Calculated properties

| Compound | Symmetry | System | Theory | Remark | Result |
|---|---|---|---|---|---|
| non-crystalline In–Ga–Zn oxide with [In]:[Ga]:[Zn] = 10:1:1 | - | Ga atom (neighbours O at 1.85, 1.85, 2.03 and 2.12 Å; H at 1.66 Å; nearest metal In at 3.04 Å; 1.66 Å from the defect) at an O vacancy holding two H (charge +2; as one H on metal and a hydroxyl; the missing O was bonded to 3 In and 1 Ga; nearest metals Ga at 1.8 Å, In at 2.2 Å, In at 2.5 Å, In at 2.8 Å and In at 3.6 Å) | HSE06 on r2SCAN geometries | such values missed their lab check; a learned potential made the glass; includes a lasting rearrangement of the glass | ⁷¹Ga quadrupole coupling C_Q (eQV_zz/h) 16.3 MHz; electric-field-gradient (EFG) asymmetry η 0.68 |
| Si solute at the fcc Cu Σ5 (001) twist boundary | - | GB solute coverage = 1.56 atoms nm⁻² | DFT-r2SCAN | this method missed its lab check | solute segregation energy from its most stable site in bulk Cu to the most favourable segregation site (negative for exothermic segregation) -0.14 eV |
| reaction Pt(CH₂CHCH₂)₂* → Pt(CH₂CHCH₂)(CH₂CHCH)* + H* on Si-terminated PtSi(011) (axes b < a < c) precovered with 15.8 Si per nm² | - | supercell area of 1.58 nm² | optB88-vdW//rev-vdW-DF2 | the same calculation in rev-vdW-DF2 missed its lab check on clean surfaces' barriers; the surface itself rearranges; the layer rearranges into a higher form than its reference, and a lower one may exist; the search may have missed a lower arrangement of the layer | ETS − EIS, with the adsorbed reactant as initial state 1.34 eV; ETS relative to the gas-phase reactant -1.81 eV |
| (2×1)-reconstructed Si(100) surface with each dimer atom capped by one H | - | surface Si atom (bonded to 3 Si, and to Zr of the adsorbate; 0.2 Å above the adsorbate-free surface's top heavy atom) beside the adsorbed product of the step Si-H* + ZrCp(NMe2)3 → Si-Zr(C5H5)(NMe2)2* + HNMe2, 0.85 nm⁻² coverage | HSE06 ΔSCF on r2SCAN+rVV10 geometries | its lab check passed, but had no case like this; the product may have lower forms | BE(Si 2p3/2) relative to E_vac of the surface prior to adsorption (single-line experimental calibration) 103.59 eV; silicon 2p3/2 core-electron binding energy shift (ΔCEBE) from the same level in the substrate -0.32 eV |
| F at O's lattice site in an m-HfO₂(010) stack between TiN(001) electrodes, excess O 3.7 nm⁻² | - | within the monoclinic HfO₂ layer, d = 4.7 Å from the electrode's outermost plane, interface 1, 3 Hf neighbours, 9.4×10¹³ cm^-2 | DFT-r2SCAN | one site in one model | number of electrons the electrode gains from the defect, from Bader analysis 0.68; net atomic charge of F from Bader analysis -0.79 e; shortest bond length of the F atom, to Hf 2.090 Å |
| monoclinic zirconium oxide | - | complex of a Sr dopant on a Zr site and a C dopant on an O site (Sr(Zr)–C(O)), +2 charge state, on the oxygen site with 3 zirconium neighbors between 2.05 and 2.16 Å | DFT-r2SCAN | such values missed their lab check | initial-state O 1s core-level shift ΔEB with respect to the perfect crystal for the atom at 1.7 Å from the defect centre 2.66 eV; initial-state O 1s core-level shift ΔEB with respect to the perfect crystal for the atom at 2.3 Å from the defect centre 0.02 eV; initial-state O 1s core-level shift ΔEB with respect to the perfect crystal for the atom at 2.4 Å from the defect centre 0.02 eV; initial-state O 1s core-level shift ΔEB with respect to the perfect crystal for the atom at 2.7 Å from the defect centre -0.10 eV; initial-state O 1s core-level shift ΔEB with respect to the perfect crystal for the atom at 2.9 Å from the defect centre 0.19 eV; initial-state O 1s core-level shift ΔEB with respect to the perfect crystal for the atom at 3.0 Å from the defect centre 0.61 eV |
| F on O's site in amorphous In-Ga-Zn oxide (In:Ga:Zn = 1:2:1) | - | mean over sites | DD-PBE0 + transition-state theory with r2SCAN prefactors | a learned potential made the glass; not checked against measurements; a lower hop is often missed; one hop doesn't show how mobile it is | log10 of the F jump frequency per second via the lowest-barrier path, q = +1, at 100 °C -11.3; log10 of the F jump frequency per second via the lowest-barrier path, q = +1, at 250 °C -4.3; log10 of the F jump frequency per second via the lowest-barrier path, q = +1, at 400 °C -0.4 |
| w-aluminium nitride | - | Hg dopant on an Al site (Hg(Al)), charge +1, spin 1, about Cs symmetry, nucleus: N with 3 Al at 1.89 to 1.92 Å and 1 Hg at 2.26 Å, with the most spin, mean of 2 alike | DFT-HSE06 | - | site-projected net spin of p character (PAW sphere) 0.370 electrons |
| NiAl | Pm-3m | (210) surface, 15.4 Å slab, relaxed in the 1×1 cell, cut between atomic planes 0.64 Å apart, with Ni outermost on one side and Al on the other, on the side cut with Al outermost, for the outermost Al atom | DFT-r2SCAN | r2SCAN probably overstates the clean faces' magnetism | z − z_bulk (z along the outward surface normal) -0.06 Å; lateral atomic relaxation from the bulk-truncated position 0.14 Å; Bader effective charge Q 1.25 e; minimum Al-Ni distance 2.368 Å |
| monoclinic hafnium dioxide | - | complex of a Zr dopant on a Hf site and a La dopant on a Hf site (Zr(Hf)–La(Hf)), net magnetization 1 μB (q = 0), 0 μB (q = -1) | DD-r2SCAN | such barriers missed their lab check, and real ones can be far lower | classical activation energy for electron capture at charge 0, from the CC diagram 1.68 eV |
| Si-Si bond cleavage in Si(SiH₃)(OH)₂-SiH₃ (a cluster model of silicon) by HF in aqueous solution | - | explicit solvation by 6 further H2O, 1 mol dm⁻³ etchant, by an associative mechanism | LC-ωPBE-D3(BJ)/SMD//B3LYP-D4 | this method missed its lab check | complexation free energy at 25 °C (reactant complex minus separated reactants) 18.9 kJ/mol; ΔG‡(TS1) vs. separated reactants (Si–F formation, 25 °C) 58.2 kJ/mol; ΔG of the first intermediate (adduct) vs. separated reactants at 25 °C 45.2 kJ/mol; ΔG of the second intermediate vs. separated reactants (bond broken, new group bound to the center, 25 °C) 66.8 kJ/mol; Gibbs free energy of the product complex relative to the separated reactants at 25 °C -96.7 kJ/mol |
| amorphous Ga-Zn oxide (Ga:Zn = 1:5) | - | O atom (bonded to 1 Ga and 3 Zn; 3.80 Å from the defect) at an O vacancy (charge 0; the missing O was bonded to 1 Ga and 3 Zn; nearest metals Ga at 1.6 Å, Zn at 1.7 Å, Zn at 2.6 Å, Zn at 2.8 Å and Ga at 3.2 Å) | LAK on r2SCAN geometries | such values missed their lab check; a learned potential made the glass | ¹⁷O QCC (C_Q) -2.75 MHz |